compound  symmetry  functional  result
Y5PSe4  I4/mmm  r2SCAN  reflectance (450 nm) 14 %; reflectance (550 nm) 25 %; reflectance (633 nm) 53 %; reflectance (650 nm) 59 %
potassium protactinium uranium oxide (K₄Pa₃UO₁₂)  Im-3m  r2SCAN  electron density of states mass 7.8 m_e; effective density of conduction states at 300 K 5.5e+20 per cm³; distance to the next conduction band of its spin 0.00 eV; distance to the conduction bottom of the other spin 0.02 eV; hole density of states mass 17 m_e; effective density of valence states at 300 K 1.7e+21 per cm³
barium silver gold selenide (BaAgAuSe₂)  Cmme  r2SCAN  r2SCAN gap without the coupling 0.94 eV
HgC4N2H4Br2  Imma  r2SCAN+rVV10  electron mass (along a) 1.6 m_e; electron mass (along b) 2.9 m_e; electron mass (along c) 10 m_e
barium neodymium titanium oxide (Ba₆Nd₂Ti₄O₁₇)  P6₃/mmc  r2SCAN  mean Bader basin volume (Ba) 24.3 Å³; mean Bader basin volume (Nd) 16.0 Å³; mean Bader basin volume (Ti) 7.5 Å³; mean Bader basin volume (O) 15.5 Å³
intermetallic LaPt₃Au₂  P6/mmm  r2SCAN  plasma frequency 4.18 eV; rms Fermi velocity 5.36 ×10⁵ m/s; resistivity times mean free path 16.6 ×10⁻¹⁶ Ω m²; lowest plasma frequency 3.71 eV; highest plasma frequency 4.99 eV; resistivity times mean free path along best axis 12.9 ×10⁻¹⁶ Ω m²
Ti6SiBi2  P-62m  r2SCAN  volume 18.6 Å³/atom
Cu₆TiGeSe₈  F-43m  r2SCAN  electrons per atom (filled shells, Cu 3d) 9.7; band centre from the Fermi level (filled shells, Cu 3d) -2.19 eV; electrons per atom (filled shells, Ti 3d) 2.6; band centre from the Fermi level (filled shells, Ti 3d) -2.23 eV; electrons per atom (filled shells, Ge 4s) 1.4; band centre from the Fermi level (filled shells, Ge 4s) -9.66 eV
intermetallic ScCo₄Ru  F-43m  r2SCAN  magnetisation 1.22 T; spin polarisation at Fermi level -49 %
intermetallic Pd₅Cu₂Au  Immm  r2SCAN  unscreened plasma energy of free electrons 4.46 eV; least unscreened plasma energy over polarisations 3.63 eV; lowest plasmon 22.34 eV; plasmonic quality −ε1/ε2 at 633 nm 0.45; sunlight absorbed by an opaque piece 32 %; daylight through a 10 nm film 23 %
C₆H₁₈MgN₄O₁₂S₂  P-1  r2SCAN+rVV10  electron mass (at 8° from c) 3.8 m_e; electron mass (at 12° from the normal to the bc plane) 7.7 m_e
lanthanum nickel gallium germanide (La₃NiGa₃Ge₂)  P-62m  r2SCAN  interband ε2 (3 eV) 18; interband ε2 (5 eV) 6.5
indium(I) fluoride  P4/nmm  r2SCAN+rVV10  bulk over shear modulus 1.23; longitudinal sound speed 2.62 km/s; transverse sound speed 1.64 km/s; mean sound speed 1.80 km/s; Debye temperature 203 K; minimum lattice thermal conductivity 0.47 W/(m K)
intermetallic La₄Zn₃In  R-3m  r2SCAN  absorption of a small sphere in water (400 to 700 nm) 19 μm²/μm³; absorption of a small sphere in water (700 to 1350 nm) 4.8 μm²/μm³
intermetallic Zr₃PtGa₃  C2/m  r2SCAN  electrons per atom (filled shells, Zr 4d) 3.0; band centre from the Fermi level (filled shells, Zr 4d) -1.85 eV; electrons per atom (filled shells, Pt 5d) 8.8; band centre from the Fermi level (filled shells, Pt 5d) -4.04 eV; electrons per atom (filled shells, Ga 4s) 1.1; band centre from the Fermi level (filled shells, Ga 4s) -6.81 eV
Cu2MnIn  Fm-3m  r2SCAN  log moment slope with log volume 0.37; hydrostatic bulk modulus 112 GPa
praseodymium nickel silicide (PrNi₉Si₂)  I4₁/amd  r2SCAN  mean Bader basin volume (Pr) 17.8 Å³; mean Bader basin volume (Ni) 11.9 Å³; mean Bader basin volume (Si) 11.0 Å³
beryllium orthophosphate  C2/c  r2SCAN shifted to the HSE06 gap  onset of direct absorption at 1 per μm 9.14 eV; calculated onset above band gap 0.53 eV; onset of direct absorption at 10 per μm 10.15 eV; direct absorption at 589 nm 0.00 per μm; efficiency of an ideal solar cell 0.5 μm thick by direct absorption 0.0 %
LaHfAu2Ga2  P-6m2  r2SCAN  reflectance (450 nm) 43 %; reflectance (550 nm) 46 %; reflectance (633 nm) 47 %; reflectance (650 nm) 48 %
scandium hafnium cobalt boride (Sc₂HfCo₅B₂)  P4/mbm  r2SCAN  density 8.11 g/cm³
intermetallic La₄MgIr  F-43m  r2SCAN  mean Bader charge (La) 0.76 e; mean Bader charge (Mg) -0.68 e; mean Bader charge (Ir) -2.20 e
CaIrPt  Imma  r2SCAN  nearest neighbours (Ir–Ir) 2.63 Å; nearest neighbours (Ir–Pt) 2.69 Å; nearest neighbours (Ca–Pt) 3.10 Å
rock-salt ytterbium(II) selenide  Fm-3m  r2SCAN+rVV10  plasma frequency 1.29 eV; rms Fermi velocity 1.92 ×10⁵ m/s; resistivity times mean free path 73.0 ×10⁻¹⁶ Ω m²
ordered CaPt₂In₀.₅Al₁.₅  P-4m2  r2SCAN  width of hyperbolic range 0.00 eV; mean interband ε2 from 800 to 2500 nm 46